Task: estimate the DFT (PBEsol) result for the (001) surface of GaBi (space group P4/nmm) (14.1 Å film).
Answer: surface formation energy 0.29 J/m2